DFT results

the gas-phase ion-pair formation e⁻ + W(CO)4(PMe3) → W(CO)4⁻ + PMe3⁺ + e⁻
functional: ωB97M-V//ωB97X-D3(BJ)
remark: not checked against measurements
0 K thermochemical threshold energy: 8.10 eV

interstitial F in non-crystalline Ga-Zn oxide of metal ratio Ga:Zn = 1:1, mean across sites
functional: HSE06 (relaxed in HSE06) + transition-state theory with r2SCAN prefactors
remark: a learned potential made the glass; not checked against measurements; a lower hop is often missed; one hop doesn't show how mobile it is
log10 of the lowest-barrier hop rate per second, charge -1, F moving to another site, at 100 °C: -1.1
log10 of the lowest-barrier hop rate per second, charge -1, F moving to another site, at 250 °C: 2.9
log10 of the lowest-barrier hop rate per second, charge -1, F moving to another site, at 400 °C: 5.2

unsupported 6-cation-layer Hf0.5Zr0.5O2 (-111) slab cleaved from the monoclinic P21/c phase, Hf and Zr in alternate planes, bare, doped with 1 N for O and 1 F for O per 44 Å² cell, dopants in the second cation layer
functional: one-shot HSE06 on r2SCAN+rVV10 orbitals and geometries
remark: not checked against measurements; the k-mesh can miss a band edge
dopant-side surface ionization potential: 7.66 eV
ionization energy at the surface far from the dopants: 7.59 eV
depth of the conduction band minimum below the vacuum level of the face near the dopants: 2.50 eV
EA (far face): 2.42 eV
calculated bandgap (counting any surface states): 5.2 eV

F in a subsurface interstitial site below the mixed Si–Ti terminated (131) face of C54-phase TiSi2, axes a < b < c, the most weakly bound atom of an adsorbed layer of 9.5 F atoms/nm² (7 per cell), with the others left on the surface, most stable site 2.15 to 4.3 Å deep
functional: r2SCAN+rVV10 on rescaled rev-vdW-DF2 geometries
remark: the same calculation in rev-vdW-DF2 missed its lab check on pure metals; metastable, as a structure with a displaced host atom lies lower; reference state: metastable, as a structure with a displaced host atom lies lower
relative energy vs. surface F: 3.41 eV

monoclinic scandium aluminum nitride (ScAl7N8) (Cm), Ag_i, ordered alloy
functional: r2SCAN with HSE06 band edges
remark: a lower state may be missing; not converged with the cell's size; such peaks were too low in GaN
vertical emission energy for radiative hole capture by the -1 state: 3.68 eV

hexagonal titanium aluminum nitride (Ti2AlN) (P6_3/mmc), Rh_Ti
functional: RPBE on r2SCAN geometries
remark: not checked against measurements
dissolution energy of Rh with elemental bulk Rh and Ti as reference states: 1.85 eV

a-InZnO (In:Zn = 2:1), In atom (bonded to 6 O; 3.95 Å from the defect) at an O vacancy holding one H (charge +1; as H on metal; the missing O was bonded to 3 In; nearest metals In at 2.0 Å, In at 2.3 Å, In at 2.4 Å, In at 3.1 Å and In at 3.2 Å)
functional: HSE06 on r2SCAN geometries
remark: such values missed their lab check, which had only other elements; a learned potential made the glass; the structure isn't a minimum in HSE06
nuclear quadrupole interaction constant C_Q(¹¹⁵In): -164 MHz

bare monoclinic ZrO2(001) substrate, ordered monolayer of the amine C10H6F17N (R-NH2 → RNH2*, R = 1H,1H,2H,2H-perfluorodecyl), coverage 1.86 molecules nm⁻², 1 per surface cell
functional: rev-vdW-DF2
remark: not checked against measurements; the surface may rebuild to a lower form
average reaction energy per adsorbate (uncoated surface and gas as reference, negative = favourable): -2.01 eV
reaction energy per unit area relative to the uncoated surface and gas-phase molecules (negative = favorable): -3.7 eV/nm²

wurtzite AlN co-doped with Be (16.7% of cation sites) and Sn (16.7% of cation sites), σ = 0, Al32Be8Sn8N48 SQS (one configuration), homogeneous P reversal, wurtzite → h-BN-like → inverted wurtzite
functional: HSE06 on r2SCAN+rVV10 geometries
calculated bandgap (at the transition state): 2.2 eV

Mo(110)-(2×1)-O with O in threefold hollows at half-monolayer coverage, band of the rock of NH2 bonded to Mo and N (mixed with the twist of NH2 bonded to Mo and N; bend of NH bonded to two Mo and N; one mode per cell) at the reacting site after the step N2H4 → NHNH2* + H* (N2H4 dissociates at a bond to H), 1.1 nm² per periodic cell
functional: DFT-PBEsol
remark: such values missed their lab check in r2SCAN+rVV10; the product may have lower forms
harmonic frequency: 619 cm-1

cubic cadmium sulphide (CdS) (F-43m), tensile loading in the [100] direction, uniaxial stress state
functional: DFT-PBEsol
remark: past the first instability in r2SCAN
true stress at 40% elongation: 20.8 GPa
true stress at 42.5% elongation: 21.7 GPa
true stress at 45% elongation: 22.3 GPa
true stress at 47.5% elongation: 22.6 GPa
true stress at 50% elongation: 22.3 GPa
true stress at 52.5% elongation: 21.0 GPa

amorphous SiOCN with 11% H (modelled as Si40O40N18C10H14), reaction Si-O + HCl → Si-Cl + H-O of one molecule with one Si-O bond, at the bond with the lowest transition state found
functional: r2SCAN+rVV10
remark: barely checked against measurements; the glass is a bond-switching model; probably about 0.2 eV too low, to judge by coupled cluster on molecules
transition-state energy above the molecule's lowest state beside the bond: 0.89 eV